First-principles data

According to r2SCAN+rVV10, the tetragonal (P42/nmc) phase of HfO2 doped with Bi on 12.5% of cation sites, with 3.12% of the O sites vacant for charge compensation (0 GPa, Hf28Bi4O62 quasirandom supercell, single configuration) (remark: this method missed its lab check; the tetragonal cell is distorted, and is tetragonal only on average) has a direction-averaged clamped-strain static permittivity of 33.0, a lowest principal static dielectric constant at constant strain of 23.5, a second-largest principal static permittivity at constant strain of 31.6 and an ε_max^S (static, largest principal value) of 43.9. According to r2SCAN+rVV10, Si-doped m-ZrO2 (P21/c), 6.25 cat% Si (Zr30Si2O64 SQS supercell, one configuration, matched to the polar phase's (001) plane at -2% biaxial strain, own lowest-energy orientation) (remark: not checked against measurements; the monoclinic phase is strongly distorted) has a direction-averaged clamped-strain static permittivity of 19.0, an ε⊥ at constant strain (long axis ∥ film normal, twofold axis in the film plane) of 17.2, an average high-frequency dielectric constant ε∞ of 4.76, a lowest principal static dielectric constant at constant strain of 16.6, a second-largest principal static permittivity at constant strain of 18.3 and an ε_max^S (static, largest principal value) of 22.1. According to r2SCAN, vacancy-compensated Mg-doped HfO2 (monoclinic, P21/c) with 6.25% Mg on cation sites and 3.12% vacancies on O sites (Hf30Mg2O62 SQS supercell, one configuration, matched to the polar phase's (001) plane at +2% biaxial strain, own lowest-energy orientation) (remark: not checked against measurements) has a direction-averaged clamped-strain static permittivity of 17.0, a strain-clamped static permittivity along the film normal, with both the long axis and the twofold axis in the plane of the film of 18.5, an average high-frequency dielectric constant ε∞ of 4.41, a lowest principal static dielectric constant at constant strain of 14.8, a second-largest principal static permittivity at constant strain of 17.5 and an ε_max^S (static, largest principal value) of 18.6. According to PBEsol, monoclinic (P21/c) ZrO2 with C on 12.5% of the cation sites (stress-free, one quasi-random Zr28C4O64 cell) has a direction-averaged clamped-strain static permittivity of 17.6, a lowest principal static dielectric constant at constant strain of 16.5, a second-largest principal static permittivity at constant strain of 17.3 and an ε_max^S (static, largest principal value) of 18.9. At the r2SCAN level, polar orthorhombic (Pca21) HfO2 with N on 9.38% of the anion sites and compensating vacancies on 4.69% of the O sites (stress-free, Hf32O55N6 cell) shows a direction-averaged clamped-strain static permittivity of 24.0, a long-axis (a) static dielectric constant, strain-clamped of 20.9, a b-axis static k value at fixed strain of 23.3 and a static dielectric constant parallel to the polarization axis c at constant strain of 27.8. According to LDA, SrSnO3 perovskite (monodomain Pnma phase, (110) film biaxially strained by +2%, pseudocubic setting with a ≤ b, fixed-strain response at 0 K) (remark: not checked against measurements) has an average static dielectric constant of 17.0, an out-of-plane static dielectric constant of 15.6, an a-axis static dielectric constant of 15.9, a static relative permittivity along the b axis of 15.9 and a static permittivity parallel to the c axis of 19.3. At the LDA level, vacancy-compensated La-doped ZrO2 (monoclinic, P21/c) with 18.8% La on cation sites and 4.69% vacancies on O sites (0 GPa, Zr26La6O61 quasirandom supercell, single configuration) shows a direction-averaged clamped-strain static permittivity of 21.0, a lowest principal static dielectric constant at constant strain of 18.6, a second-largest principal static permittivity at constant strain of 21.2 and an ε_max^S (static, largest principal value) of 23.1. According to PBEsol, Hf0.5Zr0.5O2 (monoclinic, P21/c) (0 GPa, Hf16Zr16O64 quasirandom supercell, single configuration) has a direction-averaged clamped-strain static permittivity of 19.4, a lowest principal static dielectric constant at constant strain of 15.9, a second-largest principal static permittivity at constant strain of 20.1 and an ε_max^S (static, largest principal value) of 22.2. According to r2SCAN+rVV10, Ti-doped m-HfO2 (P21/c), 12.5 cat% Ti (Hf28Ti4O64 SQS supercell, one configuration, matched to the polar phase's (001) plane at -2% biaxial strain, own lowest-energy orientation) (remark: not checked against measurements) has a direction-averaged clamped-strain static permittivity of 18.7, an ε⊥ at constant strain (long axis ∥ film normal, twofold axis in the film plane) of 15.5, an average high-frequency dielectric constant ε∞ of 4.88, a lowest principal static dielectric constant at constant strain of 14.9, a second-largest principal static permittivity at constant strain of 20.3 and an ε_max^S (static, largest principal value) of 21.0. According to PBEsol, perovskite GdScO3 ((001) film at +2% biaxial strain, space group P21/m, pseudocubic axes a ≤ b, single domain at 0 K and fixed strain) (remark: not checked against measurements) has an average static dielectric constant of 28.0, an out-of-plane static dielectric constant of 22.4, an a-axis static dielectric constant of 28.9, a static relative permittivity along the b axis of 32.7 and a static permittivity parallel to the c axis of 22.3. At the HSE06 level, polar orthorhombic (space group No. 29) HfO2 co-substituted with La (6.25% of cation sites) and Sc (6.25% of cation sites) plus compensating O-site vacancies (3.12% of O sites) (0 GPa, Hf28La2Sc2O62 quasirandom supercell, single configuration) shows a direction-averaged clamped-strain static permittivity of 22.0, a long-axis (a) static dielectric constant, strain-clamped of 19.8, a b-axis static k value at fixed strain of 22.2 and a static dielectric constant parallel to the polarization axis c at constant strain of 24.1. At the r2SCAN+rVV10 with PBEsol's Born charges and ε∞ level, LaAlO3 perovskite (single-domain I4/mcm film, (001) orientation, biaxial strain of -1%, a ≤ b in pseudocubic notation, fixed cell at 0 K) (remark: not checked against measurements) shows an average static dielectric constant of 25.0, an out-of-plane static dielectric constant of 27.2, an a-axis static dielectric constant of 23.9, a static relative permittivity along the b axis of 23.9 and a static permittivity parallel to the c axis of 27.2. At the r2SCAN level, vacancy-compensated Ga-doped Hf0.5Zr0.5O2 (monoclinic, P21/c) with 6.25% Ga on cation sites and 1.56% vacancies on O sites (Hf15Zr15Ga2O63 SQS supercell, one configuration, matched to the polar phase's (001) plane at +1% biaxial strain, own lowest-energy orientation) (remark: not checked against measurements) shows a direction-averaged clamped-strain static permittivity of 18.5, a strain-clamped static permittivity along the film normal, with both the long axis and the twofold axis in the plane of the film of 21.1, an average high-frequency dielectric constant ε∞ of 4.63, a lowest principal static dielectric constant at constant strain of 15.6, a second-largest principal static permittivity at constant strain of 18.6 and an ε_max^S (static, largest principal value) of 21.3. According to PBEsol, Al/Nb co-doped tetragonal HfO2 (P42/nmc) with 3.12% Al and 3.12% Nb on the cation sites (0 GPa, Hf30AlNbO64 quasirandom supercell, single configuration) (remark: the same calculation in r2SCAN+rVV10 missed its lab check; the tetragonal cell is distorted, and is tetragonal only on average; the cell is held, and may deform if free; functionals disagree widely) has a direction-averaged clamped-strain static permittivity of 30.2, a lowest principal static dielectric constant at constant strain of 18.7, a second-largest principal static permittivity at constant strain of 24.9 and an ε_max^S (static, largest principal value) of 47.2. At the r2SCAN level, La/Mo co-doped tetragonal ZrO2 (P42/nmc) with 6.25% La and 3.12% Mo on the cation sites (0 GPa, Zr29La2MoO64 quasirandom supercell, single configuration) (remark: the same calculation in r2SCAN+rVV10 missed its lab check) shows a direction-averaged clamped-strain static permittivity of 43.8, a lowest principal static dielectric constant at constant strain of 23.0, a second-largest principal static permittivity at constant strain of 50.7 and an ε_max^S (static, largest principal value) of 57.7. According to LDA, rutile-phase TiO2 containing 2 Al in place of Ti and 1 vacant O site per 16 formula units (lowest arrangement found, (110) film strained 50% of the way to the lattice of RuO2, space group Cm, the ideal rutile cell's axes a ≤ b, single domain at 0 K and fixed strain) (remark: the same calculation in r2SCAN+rVV10 missed its lab check; the rutile cell can't hold a distortion that may lower it; for one orientation of the dopants; the cell is polar, so this may be a frozen ferroelectric's response; undoped rutile TiO2 comes out much too soft) has an average static dielectric constant of 102, an out-of-plane static dielectric constant of 88.1, an a-axis static dielectric constant of 76.6, a static relative permittivity along the b axis of 76.6 and a static permittivity parallel to the c axis of 152. According to PBEsol, monoclinic (P21/c) HfO2 with Er on 18.8% of the cation sites and compensating vacancies on 4.69% of the O sites (stress-free, one quasi-random Hf26Er6O61 cell) has a direction-averaged clamped-strain static permittivity of 17.4, a lowest principal static dielectric constant at constant strain of 15.5, a second-largest principal static permittivity at constant strain of 17.8 and an ε_max^S (static, largest principal value) of 18.9. According to r2SCAN+rVV10, polar orthorhombic (Pca21) ZrO2 with Y on 3.12% of the cation sites and V on 3.12% of the cation sites (0 GPa, Zr30YVO64 quasirandom supercell, single configuration) has a direction-averaged clamped-strain static permittivity of 27.6, a long-axis (a) static dielectric constant, strain-clamped of 23.2, a b-axis static k value at fixed strain of 29.6 and a static dielectric constant parallel to the polarization axis c at constant strain of 29.9. At the PBEsol level, tetragonal ZrO2 (P42/nmc) (in-plane lattice fixed to the polar phase's (111) plane at -3% biaxial strain, most stable orientation of this phase) (remark: the same calculation in r2SCAN+rVV10 missed its lab check; the tetragonal cell is distorted, and is tetragonal only on average) shows a direction-averaged clamped-strain static permittivity of 22.9, a static permittivity normal to the film at fixed strain, with its fourfold axis at about 55° to the film's normal of 14.7, a lowest principal static dielectric constant at constant strain of 14.3, a second-largest principal static permittivity at constant strain of 18.6 and an ε_max^S (static, largest principal value) of 35.7. According to PBEsol, polar orthorhombic (Pca21) ZrO2 with Sn on 3.12% of the cation sites (stress-free, one quasi-random Zr31SnO64 cell) has a direction-averaged clamped-strain static permittivity of 26.3, a long-axis (a) static dielectric constant, strain-clamped of 22.4, a b-axis static k value at fixed strain of 28.7 and a static dielectric constant parallel to the polarization axis c at constant strain of 27.8. According to r2SCAN, Ce-doped m-HfO2 (P21/c), 6.25 cat% Ce (Hf30Ce2O64 SQS supercell, one configuration, matched to the polar phase's (111) plane at -2% biaxial strain, own lowest-energy orientation) (remark: not checked against measurements; the monoclinic phase is strongly distorted) has a direction-averaged clamped-strain static permittivity of 23.0, an out-of-plane static dielectric constant at constant strain, long axis about 55° and twofold axis about 55° off the film normal, the normal lying in its acute angle of 22.3, an average high-frequency dielectric constant ε∞ of 4.68, a lowest principal static dielectric constant at constant strain of 15.9, a second-largest principal static permittivity at constant strain of 22.0 and an ε_max^S (static, largest principal value) of 31.2. At the r2SCAN+rVV10 level, P42/nmc-phase Hf0.5Zr0.5O2 with 6.25% La and 6.25% Al cation substitution, compensated by vacancies on 3.12% of the O sites (0 GPa, Hf14Zr14La2Al2O62 quasirandom supercell, single configuration) (remark: this method missed its lab check; the tetragonal cell is distorted, and is tetragonal only on average) shows a direction-averaged clamped-strain static permittivity of 29.5, a lowest principal static dielectric constant at constant strain of 24.2, a second-largest principal static permittivity at constant strain of 31.4 and an ε_max^S (static, largest principal value) of 32.9. According to r2SCAN+rVV10, P21/c ZrO2 with 6.25% of the cations replaced by La and 6.25% by Nb (Zr28La2Nb2O64 SQS supercell, one configuration, matched to the polar phase's (001) plane at -2% biaxial strain, own lowest-energy orientation) (remark: not checked against measurements) has a direction-averaged clamped-strain static permittivity of 21.3, an ε⊥ at constant strain (long axis ∥ film normal, twofold axis in the film plane) of 17.2, an average high-frequency dielectric constant ε∞ of 4.94, a lowest principal static dielectric constant at constant strain of 17.0, a second-largest principal static permittivity at constant strain of 22.1 and an ε_max^S (static, largest principal value) of 24.8. According to PBEsol, rutile TiO2 with 2 Al for Ti and 1 O vacancy in 8 formula units (lowest arrangement found, (110) film clamped to the lattice of IrO2, space group Cm, the ideal rutile cell's axes a ≤ b, single domain at 0 K and fixed strain) (remark: the same calculation in r2SCAN+rVV10 missed its lab check; the cell is polar, so this may be a frozen ferroelectric's response; undoped rutile TiO2 comes out much too soft) has an average static dielectric constant of 36.3, an out-of-plane static dielectric constant of 29.9, an a-axis static dielectric constant of 35.8, a static relative permittivity along the b axis of 35.8 and a static permittivity parallel to the c axis of 37.3.